First-principles data

monoclinic Al3 As1 B2 P4 (space group Cm, no. 8), In_Al defect (next to 1 As and 3 P), 1 in 21 by DFT (PBEsol) (remark: doubtful: it relaxed to a cell whose proportions differ from the given one's by over 8%) -> ΔE_sub 0.99 eV
InGaAl4Sb6 (space group Pm), Pb substituting for In, 1 in 4 by MACE-MPA-0+D3(BJ) (machine-learned potential) -> ΔE_sub 0.70 eV
hexagonal platinum boride (Pt2B) (space group P6_3/mmc, no. 194), Fe_Pt defect, 1 in 16 by PET-OMat-S (machine-learned potential) -> ΔE_sub 0.38 eV
orthorhombic Ge3 Mo2 Si5 V2 (space group Amm2, no. 38), Fe_V defect (next to 3 Ge and 7 Si), 1 in 6 by MS-PBEl (remark: doubtful: it includes the strain energy of another functional's geometry) -> ΔE_sub 1.00 eV